Computed values

We ran HSE06 hybrid DFT on Ge6Sn3SiC6 (Pm) (remark: doubtful: it includes the strain energy of another functional's geometry) and found that its energy relative to the composition-weighted average of Ge₃Si₂C₃ and Ge₃Sn₂C₃ in their Fmm2 forms is 10.53 meV per atom.